Calculated properties

Within r2SCAN+rVV10, trigonal Pa(HPO3)2 in No. 164 is found to have a V_zz(H) of 1.72 ×10²¹ V/m², a η_Q(H) of 0.00, an absolute value of the nuclear quadrupole coupling constant of hydrogen of 0.119 MHz, a frequency of the uppermost H NQR line of 0.089 MHz, a V_zz(P) of -2.59 ×10²¹ V/m² and a η_Q(P) of 0.00.
tetragonal Gd2Cu2Cd in No. 127 was studied in r2SCAN, where its V_zz(Gd) equals 5.54 ×10²¹ V/m², its η_Q(Gd) equals 0.93, its absolute value of the nuclear quadrupole coupling constant of gadolinium equals 170 MHz, its frequency of the uppermost Gd NQR line equals 96.6 MHz, its V_zz(Cu) equals 4.19 ×10²¹ V/m² and its η_Q(Cu) equals 0.39.
Within r2SCAN, trigonal SrCa2FeH8 in No. 164 is found to have a V_zz(Sr) of -1.76 ×10²¹ V/m², a η_Q(Sr) of 0.00, an absolute value of the nuclear quadrupole coupling constant of strontium of 13.0 MHz, a frequency of the uppermost Sr NQR line of 2.16 MHz, a V_zz(Ca) of -0.12 ×10²¹ V/m² and a η_Q(Ca) of 0.00.
tetragonal RhPt in No. 141 was studied in r2SCAN, where its V_zz(Rh) equals 0.77 ×10²¹ V/m² and its η_Q(Rh) equals 0.00.